KN$_{3}$ (space group R-3m, No. 166) by PET-MAD-S 1.6 (machine-learned potential) → arithmetic mean of the Voigt and Reuss shear moduli 6.44 GPa, Young's modulus (Voigt–Reuss–Hill average) 17.27 GPa, elastic constant C$_{11}$ 24.98 GPa, elastic constant C$_{12}$ 7.74 GPa, elastic constant C$_{13}$ 15.17 GPa, elastic constant C$_{33}$ 51.97 GPa
HfSnO$_{4}$ (space group Cmmm, No. 65), 1 + 1 superlattice by HSE06 → computed bandgap energy 4.12 eV
NaTlFe$_{2}$S$_{4}$ (space group Cm, No. 8) by r²SCAN (remark: not the ground state; doubtful) → mass density 4.616 g/cm^3, mean distance to the closest neighbouring atom 2.327 Å, a-axis lattice constant 11.87 Å, lattice constant b 5.065 Å, unit-cell edge length c 6.535 Å, β (conventional cell) 121.1 degrees
ordered Cs$_{0.5}$Rb$_{0.5}$CaSb (space group P4mm, No. 99) by TASK → CBM effective mass 0.81 mₑ
NiSi$_{2}$ (space group Fm-3m, No. 225), +1% biaxial strain in the (001) plane by GFN1-xTB (tight binding) (remark: without LO-TO splitting) → ω$_{max}$(Γ) 218 cm-1
MnPtSe$_{4}$ (space group P-1, No. 2) by rVV10 → K$_{0}$ 45 GPa
Ge$_{4}$RuP$_{4}$ (space group P1, No. 1) by DD-r2SCANH → computed smallest valence-to-conduction band gap at the same k-point 1.873 eV
BaAgGaGe$_{2}$ (space group I-4m2, No. 119) by PET-MAD-S 1.6 (machine-learned potential) → K$_{0}$ 55 GPa
SrZn$_{2}$O$_{3}$ (space group Immm, No. 71), -1.5% biaxial strain in the (001) plane by r²SCAN → computed bandgap energy 1.79 eV
Sc$_{2}$AlN$_{3}$ (space group I4/mmm, No. 139), +1.5% uniaxial strain along [001] by GGA-PBEsol → strain energy 2.266 meV per atom, uniaxial stress σ (positive in tension) 4.710 GPa
TaIrCo (space group P6$_{3}$/mmc, No. 194) by RPA@r2SCAN (remark: doubtful: it includes the strain energy of another functional's geometry) → formation enthalpy -0.43 eV/atom
ordered BeTe$_{0.5}$S$_{0.5}$ (space group P2/m, No. 10) by mBEEF (remark: doubtful) → hole effective mass (harmonic mean over directions) 0.405 mₑ
Ni$_{5}$AgSn$_{2}$ (space group Amm2, No. 38) by GGA-PBEsol → Debye characteristic temperature from elastic data 339.2 K
NaAgCdSiTe$_{4}$ (space group I-4, No. 82) by GGA-PBEsol → elastic constant C$_{11}$ 49.33 GPa, elastic constant C$_{12}$ 32.49 GPa, elastic constant C$_{13}$ 29.92 GPa, elastic constant C$_{33}$ 33.09 GPa, elastic constant C$_{44}$ -0.04 GPa
Mo$_{5}$W (space group Cmmm, No. 65) by PET-OMat-S (machine-learned potential) → volume 15.9 Å^3/atom
Rh$_{2}$ZnGa (space group P4/mmm, No. 123) by r2SCAN+D3(BJ) → volume 13.2 Å^3/atom
K$_{6}$OTe$_{2}$ (space group Fm-3m, No. 225) by TASK → CBM effective mass 0.46 mₑ
Li7AgO4 (space group P-43m) by GGA-PBEsol → formation enthalpy -1.56 eV/atom
Li$_{4}$CaAs$_{2}$ (space group R-3m, No. 166) by GGA-PBEsol → Debye characteristic temperature from elastic data 440.9 K
L12 HfPt$_{3}$, -2.25% biaxial strain in the (001) plane, other dimensions held by r2SCAN+D3(BJ)-ATM+SOC → density of states within about 0.2 eV of the Fermi energy 0.051 states/eV per atom, strain energy 31.56 meV per atom, average in-plane stress (tensile positive) -14.96 GPa
Zr$_{3}$S$_{4}$Te$_{2}$ (space group P-3m1, No. 164), -1% biaxial strain in the (0001) plane by LDA → density of states within about 0.2 eV of the Fermi energy 0.286 states/eV per atom, strain energy 1.661 meV per atom, average in-plane stress (tensile positive) -1.154 GPa
Cs$_{2}$AgAuTe$_{2}$ (space group P-6m2, No. 187), -1% uniaxial strain along [0001] by LDA → volume 34.0 Å^3/atom
WNb$_{2}$Al$_{9}$ (space group Fmmm, No. 69) by r²SCAN → electron-phonon coupling parameter 0.432, mean free path l$_{e}$ of conduction electrons at 300 K 5.899 nm
Hg5Se2Te3 (space group R3m), +0.75% uniaxial strain along [1-100] by Stillinger-Weber (force field) → wavenumber of the lowest-lying optical phonon at the Brillouin zone centre (negative if imaginary) 22.54 cm-1